DFT results

| compound | symmetry | case | theory | remark | density of states within about 0.2 eV of the Fermi level [states/eV per atom] |
|---|---|---|---|---|---|
| orthorhombic PtSi (110) | Pnma | 9.1 Å thick film | r2SCAN+SOC | - | 0.295 |
| γ-Rh₂SrAs₂ (101) | - | 7.6 Å thick film | r2SCAN+SOC | - | 0.293 |
| orthorhombic Zn₃ScMg (001) | Cmcm | 8.7 Å thick film | PBEsol | - | 0.778 |
| trigonal AlCu₆Y₂ (10-10) | P-3m1 | 13.9 Å thick film | r2SCAN+SOC | doubtful | 0.562 |